Calculated properties

Within r²SCAN, LaPdCuZn in R3m is found to have a D(E) averaged from about 0.2 eV below to about 0.2 eV above EF of 0.581 states/eV per atom and an average Fermi velocity of 5.150 10⁵ m/s. Within r2SCAN+SOC, ZrRuGa in Imma is found to have a D(E) averaged from about 0.2 eV below to about 0.2 eV above EF of 0.960 states/eV per atom. Within r2SCAN+SOC, Hf2MoCu in P4/mmm is found to have a D(E) averaged from about 0.2 eV below to about 0.2 eV above EF of 0.846 states/eV per atom and an average Fermi velocity of 3.968 10⁵ m/s. Within rVV10, CuSnS3 in R-3 (uniaxially strained by -1.5% along [0001]) is found to have a D(E) averaged from about 0.2 eV below to about 0.2 eV above EF of 0.813 states/eV per atom, an E_strained − E_unstrained of 0.452 meV atom⁻¹ and a uniaxial stress (tension positive) of -0.448 GPa. Zr3TaC2N2 in R-3m (+3% biaxial strain in the (0001) plane) was studied in PBEsol, where its D(E) averaged from about 0.2 eV below to about 0.2 eV above EF equals 0.310 states/eV per atom, its E_strained − E_unstrained equals 32.96 meV atom⁻¹ and its average of the two in-plane principal stresses (tension taken as positive) equals 14.49 GPa. NbAuPd in Cmme was studied in r²SCAN, where its D(E) averaged from about 0.2 eV below to about 0.2 eV above EF equals 0.588 states/eV per atom. Within LDA, Ag5Li in Pmmm is found to have a D(E) averaged from about 0.2 eV below to about 0.2 eV above EF of 0.250 states/eV per atom. PtNiGe in P4/nmm was studied in PBEsol, where its D(E) averaged from about 0.2 eV below to about 0.2 eV above EF equals 0.156 states/eV per atom, its modulus of rigidity (Hill average) equals 41.71 GPa, its E_VRH equals 117.4 GPa, its elastic stiffness coefficient c11 equals 258.2 GPa, its elastic stiffness coefficient c12 equals 182.1 GPa and its elastic stiffness coefficient c13 equals 167.4 GPa. ReWSe2Te2 in P3m1 was studied in LDA, where its D(E) averaged from about 0.2 eV below to about 0.2 eV above EF equals 0.638 states/eV per atom and its largest local spin magnetic moment μ_spin equals 0.000 μB. Within PBEsol, Pd6Ge2Si in P-62m (at the lattice parameters of Ni6Ge2Si) is found to have a D(E) averaged from about 0.2 eV below to about 0.2 eV above EF of 0.189 states/eV per atom. Within HISS, PtCu3 in Cmmm is found to have a D(E) averaged from about 0.2 eV below to about 0.2 eV above EF of 0.211 states/eV per atom and an average Fermi velocity of 10.20 10⁵ m/s. Within HISS, Ag6Si in C2/m is found to have a D(E) averaged from about 0.2 eV below to about 0.2 eV above EF of 0.205 states/eV per atom. ZrV5 in Cmmm was studied in r²SCAN, where its D(E) averaged from about 0.2 eV below to about 0.2 eV above EF equals 1.700 states/eV per atom, its unscreened plasma energy averaged over polarisation directions equals 5.079 eV and its orientationally averaged ρλ figure of merit equals 5.782 10⁻¹⁶ Ω m². YAsTe in P4/nmm (at 4.5 GPa) was studied in r²SCAN, where its D(E) averaged from about 0.2 eV below to about 0.2 eV above EF equals 0.324 states/eV per atom. ScCoC2 in P4/nmm was studied in HSE06, where its D(E) averaged from about 0.2 eV below to about 0.2 eV above EF equals 0.093 states/eV per atom. PtAu2Zn in P4/mmm (at the lattice parameters of NiAu2Zn) was studied in r²SCAN, where its D(E) averaged from about 0.2 eV below to about 0.2 eV above EF equals 0.217 states/eV per atom, its unscreened plasma energy averaged over polarisation directions equals 5.496 eV, its intraband plasma energy for polarisation parallel to the basal plane equals 5.987 eV, its intraband plasma energy for polarisation parallel to the c axis equals 4.350 eV, its orientationally averaged ρλ figure of merit equals 16.03 10⁻¹⁶ Ω m² and its (ρλ)_ab equals 13.50 10⁻¹⁶ Ω m². InGa2AlAs4 in C2/m was studied in r2SCAN+SOC, where its D(E) averaged from about 0.2 eV below to about 0.2 eV above EF equals 0.350 states/eV per atom. Rh2AgZn3 in Cmmm was studied in HSE06, where its D(E) averaged from about 0.2 eV below to about 0.2 eV above EF equals 0.120 states/eV per atom. Within PBEsol, ScZrZn2 in Amm2 is found to have a D(E) averaged from about 0.2 eV below to about 0.2 eV above EF of 0.977 states/eV per atom, an average Fermi velocity of 2.375 10⁵ m/s, a modulus of rigidity (Hill average) of 35.73 GPa, an E_VRH of 95.20 GPa, an unscreened plasma energy averaged over polarisation directions of 3.076 eV and an orientationally averaged ρλ figure of merit of 15.07 10⁻¹⁶ Ω m². Ta2Pd in I4/mmm was studied in revTPSS, where its D(E) averaged from about 0.2 eV below to about 0.2 eV above EF equals 0.895 states/eV per atom and its average Fermi velocity equals 3.898 10⁵ m/s. Within AM05+SOC, ScIr2In in Fm-3m (at the lattice parameters of ScNi2In) is found to have a D(E) averaged from about 0.2 eV below to about 0.2 eV above EF of 0.130 states/eV per atom. Within PBEsol, AlLa2 in P4/mmm is found to have a D(E) averaged from about 0.2 eV below to about 0.2 eV above EF of 1.012 states/eV per atom, an unscreened plasma energy averaged over polarisation directions of 3.438 eV, an intraband plasma energy for polarisation parallel to the basal plane of 3.685 eV, an intraband plasma energy for polarisation parallel to the c axis of 2.882 eV, an orientationally averaged ρλ figure of merit of 16.38 10⁻¹⁶ Ω m² and a (ρλ)_ab of 13.95 10⁻¹⁶ Ω m². CoBiSe in Pmn21 was studied in HSEsol, where its D(E) averaged from about 0.2 eV below to about 0.2 eV above EF equals 0.106 states/eV per atom, its modulus of rigidity (Hill average) equals 74.01 GPa, its E_VRH equals 181.3 GPa, its Poisson's ratio (Voigt–Reuss–Hill average) equals 0.225, its polycrystalline longitudinal sound velocity equals 4.537 km/s and its transverse wave speed cT in a polycrystalline solid equals 2.703 km/s. Cu4SnSb in P4/mmm was studied in HSE06, where its D(E) averaged from about 0.2 eV below to about 0.2 eV above EF equals 0.238 states/eV per atom. Within AM05, LaSn2 in Fd-3m (on the lattice of LaIn2) is found to have a D(E) averaged from about 0.2 eV below to about 0.2 eV above EF of 0.762 states/eV per atom. Sr2MgCu in P4mm was studied in r2SCAN+SOC, where its D(E) averaged from about 0.2 eV below to about 0.2 eV above EF equals 0.532 states/eV per atom and its average Fermi velocity equals 5.056 10⁵ m/s. AgIr2Cu in P4/mmm (at the lattice parameters of RuIr2Cu) was studied in HSE06, where its D(E) averaged from about 0.2 eV below to about 0.2 eV above EF equals 1.086 states/eV per atom and its average Fermi velocity equals 4.147 10⁵ m/s. Ta2Se3 in P21/m was studied in LDA, where its D(E) averaged from about 0.2 eV below to about 0.2 eV above EF equals 0.373 states/eV per atom. Within BEEF-vdW, RuRh3 in Pmmm is found to have a D(E) averaged from about 0.2 eV below to about 0.2 eV above EF of 1.290 states/eV per atom. BaZnGe3 in I4mm was studied in LDA, where its D(E) averaged from about 0.2 eV below to about 0.2 eV above EF equals 0.296 states/eV per atom. Within HSE12+SOC, HfPdCu in P4/nmm is found to have a D(E) averaged from about 0.2 eV below to about 0.2 eV above EF of 0.258 states/eV per atom. Pd5Sn in R32 was studied in PBEsol, where its D(E) averaged from about 0.2 eV below to about 0.2 eV above EF equals 0.634 states/eV per atom, its modulus of rigidity (Hill average) equals 51.45 GPa, its E_VRH equals 141.5 GPa, its elastic stiffness coefficient c11 equals 271.3 GPa, its elastic stiffness coefficient c12 equals 167.4 GPa and its elastic stiffness coefficient c13 equals 131.8 GPa.